Formula, Space group, Functional, Remark, Result
monoclinic UZr3N4, No. 13, DFT-r2SCAN, the magnetic order is undecided, largest atomic moment 1.20 μB; magnetisation 0.00 T; size of the spin polarisation at Fermi level 0.00 %; lead of parallel spins over the best other order -2 meV per magnetic atom
rhombohedral ZnAl4As4Se, No. 160, "G0W0@r²SCAN, before the exciton", -, "calculated band gap by G0W0, before the exciton 2.45 eV"
ThRu2Ge2, I4/mmm, DFT-r2SCAN, -, density 10.55 g/cm³; energy above competing phases -66 meV/atom; cohesive energy 5.99 eV/atom; states at Fermi level 0.45 per eV per atom
(310) tetragonal Hf2MnSi2 surface, No. 127, DFT-r2SCAN, -, surface energy 2.0 J/m2